Computed values

| Crystal | Symmetry | Functional | Density-of-states mass of the n side's electrons [mₑ] | Computed excess of its least direct gap over that gap [eV] |
|---|---|---|---|---|
| o-CsCu₅S₃ | - | HSE06 with spin-orbit coupling | 1.36 | 0.02 |
| In2 Se1 Te2 | Cc | HSE06 with spin-orbit coupling | 0.20 | 0.00 |
| K₂SnS₃ (potassium trithiostannate) | P-1 | HSE06 with spin-orbit coupling | 0.46 | 0.01 |
| Cu1 O2 Rb5 S1 | P4/mmm | HSE06 with spin-orbit coupling | 0.70 | 0.02 |
| KMgP | P4/nmm | HSE06 with spin-orbit coupling | 0.24 | 0.04 |
| BaCaSn | Pnma | HSE06 with spin-orbit coupling | 0.40 | 0.04 |
| chalcopyrite magnesium silicon phosphide | - | HSE06 with spin-orbit coupling | 0.38 | 0.00 |
| rutile stannic oxide | P4₂/mnm | HSE06 with spin-orbit coupling | 0.24 | 0.00 |